KNaAuAsO4 (I-4) / SCAN (remark: doubtful: it includes the strain energy of another functional's geometry) / mixing energy relative to KNa2AsO4 and KAu2AsO4 in the I-42m structure: 1.296 meV/atom